crystal  system  theory  remark  result
rhombohedral-stacked WS₂ bilayer in the AbA BcB configuration  under a vertical pressure of 8 GPa, sites lettered from the bottom, anions in capitals  optB86b-vdW  not checked against measurements; sensitive to the choice of valence shells  interlayer spacing between the facing atomic planes 2.565 Å
bilayer of α-In2Se3-type Ga2Se3 (fourfold side up) on α-In2Se3-type Ga2Se3 (fourfold side down) in AbBcA BcAaB stacking  sites lettered from the bottom, anions in capitals  LDA  not checked against measurements  interlayer spacing between the facing atomic planes 2.901 Å; interlayer shear mode of rigid layers 16.1 cm-1; interlayer breathing mode of rigid layers 23.3 cm-1